First-principles data

At the r²SCAN level, L10 TiGa (P4/mmm, no. 123) shows a Ga quadrupolar coupling magnitude of 35.7 MHz and a highest nuclear quadrupole resonance frequency of gallium of 17.9 MHz.
At the r²SCAN+rVV10 level, C7H8Cu2N16 (P-1) shows an average Bader volume of Cu of 10.6 Å^3, an average Bader volume of C of 10.4 Å^3, an average Bader volume of N of 12.9 Å^3 and an average Bader volume of H of 5.5 Å^3.
At the r²SCAN level, CoNi4Pd3 (I4/mmm, no. 139) shows an imaginary part of the interband dielectric function at 0.5 eV of 114, an imaginary part of the interband dielectric function at 0.75 eV of 47, an imaginary part of the interband dielectric function at 1 eV of 41, an imaginary part of the interband dielectric function at 1.25 eV of 38, an imaginary part of the interband dielectric function at 1.5 eV of 34 and an imaginary part of the interband dielectric function at 2 eV of 18.
At the r²SCAN level, Sc3Rh4 (R-3, no. 148) shows a d_NN(Sc–Rh) of 2.66 Å and a first-neighbor distance r(Rh–Rh) of 2.76 Å.
At the r²SCAN level, SrYGa4 (I-4m2) shows a plasma frequency of 4.06 eV, a Fermi velocity v_F (rms) of 5.33 ×10⁵ m/s, a figure of merit ρ_0λ of 16.5 ×10⁻¹⁶ Ω m², an ω_p,min of 3.52 eV, a maximum plasma energy ħω_p of 4.31 eV and a ρ_0λ along the best axis of 14.4 ×10⁻¹⁶ Ω m².
According to r²SCAN, MgRh4Zn8 (I4/mmm) has a R at λ = 450 nm of 42 %, a R at λ = 550 nm of 48 %, a R at λ = 633 nm of 56 % and a R at λ = 650 nm of 58 %.
At the r²SCAN level, AlTa3N4 (Pm-3m, no. 221) shows an average Bader volume of Al of 4.1 Å^3, an average Bader volume of Ta of 10.8 Å^3 and an average Bader volume of N of 11.5 Å^3.
According to r²SCAN, Ag5Au12Al2 (Immm, no. 71) has an imaginary part of the interband dielectric function at 3 eV of 6.5 and an imaginary part of the interband dielectric function at 5 eV of 4.3.
At the r²SCAN level, RbEuPO4 (Pnma, no. 62) shows a n(Rb 4p) per atom summed over filled states of 5.9, a VBM-referenced center of mass of the occupied Rb 4p partial DOS of -12.87 eV, a n(Eu 5d) per atom summed over filled states of 0.7, a VBM-referenced center of mass of the occupied Eu 5d partial DOS of -6.88 eV, a n(Eu 4f) per atom summed over filled states of 7.0 and a VBM-referenced center of mass of the occupied Eu 4f partial DOS of -0.09 eV.
At the r²SCAN+rVV10 level, Sb2Se3 (R-3c, no. 167) shows an in-plane electron effective mass m*_ab of 0.16 m₀ and an electron effective mass along c of 0.23 m₀. Measurements on Sb2Se3 (Pnma) find an electron mass of 2.2 m_e.
According to r²SCAN+U, Sr3AlV2O9 (P-3m1, no. 164) has an imaginary part of the interband dielectric function at 3 eV of 5.4 and an imaginary part of the interband dielectric function at 5 eV of 3.4.
According to r²SCAN+U, CoV2F9 (C2) has a plasma frequency of 0.49 eV, a Fermi velocity v_F (rms) of 1.00 ×10⁵ m/s, a figure of merit ρ_0λ of 215 ×10⁻¹⁶ Ω m², an ω_p,min of 0.00 eV, a maximum plasma energy ħω_p of 0.81 eV and a ρ_0λ along the best axis of 81.9 ×10⁻¹⁶ Ω m².
According to r²SCAN+rVV10, AgMgSn2Te4 (P2/m) has a plasma frequency of 3.10 eV, a Fermi velocity v_F (rms) of 7.32 ×10⁵ m/s, a figure of merit ρ_0λ of 39.1 ×10⁻¹⁶ Ω m², an ω_p,min of 2.82 eV, a maximum plasma energy ħω_p of 3.40 eV and a ρ_0λ along the best axis of 33.6 ×10⁻¹⁶ Ω m².
At the r²SCAN + SOC level, TlCaMnBr5 (C2/c) shows a magneto-crystalline anisotropy energy density K_MCA of 0.039 MJ/m³ and an anisotropy energy E_ani of 0.066 meV per magnetic atom.
At the r²SCAN level, KNaCuF6 (P312, no. 149) shows a valence-band separation E_v1 − E_v2 within the VBM spin channel of 0.71 eV and an absolute energy difference between the majority- and minority-spin VBMs of 0.62 eV.
According to r²SCAN, YCu2F8 (I422) has an average Bader volume of Y of 11.7 Å^3, an average Bader volume of Cu of 9.4 Å^3 and an average Bader volume of F of 13.8 Å^3.
At the r²SCAN level, Ca7Pd4Sn13 (P4/m) shows a mean Bader charge on calcium atoms of 1.38 e, a mean Bader charge on palladium atoms of -0.99 e and a mean Bader charge on tin atoms of -0.44 e.
According to r²SCAN, LaCeSi (I4/mmm, no. 139) has a saturation magnetisation μ_0M_s of 0.19 T and a degree of spin polarisation at the Fermi energy of 24 %.
At the r²SCAN+rVV10 level, Ag2HgSnTe2S2 (Fmm2, no. 42) shows a R at λ = 450 nm of 28 %, a R at λ = 550 nm of 29 %, a R at λ = 633 nm of 31 % and a R at λ = 650 nm of 31 %.
At the r²SCAN level, PmAgCr2O8 (I-4m2) shows an in-plane electron effective mass m*_ab of 1.5 m₀ and an electron effective mass along c of 1.7 m₀.
At the r²SCAN level, MnZnGe (I4/mmm, no. 139) shows a largest sphere-integrated spin magnetic moment of 3.29 μB and an energy difference E_non-AM − E_AM between the most stable non-altermagnetic and altermagnetic orders of -108 meV per magnetic atom.
According to r²SCAN, Rb3ReF8 (P63mc, no. 186) has an E_hull of 0.0 meV per atom, an energy of cohesion of 4.20 eV/atom, a volumetric mass density of 4.78 g/cm³ and a SOC-corrected formation energy of -2.790 eV/atom.
At the r²SCAN level, Tl3PbCd2F9 (P-3m1, no. 164) shows a ΔH_f of -2.23 eV/atom.
According to r²SCAN+rVV10, Ba3Ac2UAs6 (C2/m, no. 12) has a mean Bader charge on barium atoms of 1.32 e, a mean Bader charge on actinium atoms of 1.82 e, a mean Bader charge on uranium atoms of 1.77 e and a mean Bader charge on arsenic atoms of -1.56 e.